Calculated properties

formula & system & theory & remark & result \\
\hline
Pca2₁ HfO$_2$ with 6.25% Ca on cation sites, compensated by vacancies on 3.12% of O sites & (111) thin film, in-plane biaxial strain -2%, one Hf$_{30}$Ca$_2$O$_{62}$ quasirandom supercell, homogeneous ferroelectric switching along the Pbcm path in which O²⁻ penetrates the cation planes & r2SCAN+rVV10 & - & V/N$_{cation}$ at the transition state 32.37 Å^3; calculated bandgap (at the transition state) 3.9 eV \\
polar orthorhombic (Pca21) ZrO2 with Eu on 12.5% of the cation sites and compensating vacancies on 3.12% of the O sites & stress-free, one quasi-random Zr28Eu4O62 cell & r2SCAN+rVV10 & a more distorted form of the stress-free polar phase is lower & volume per cation 35.02 Å^3; average polar distortion amplitude per anion, measured from the fluorite positions 0.237 Å \\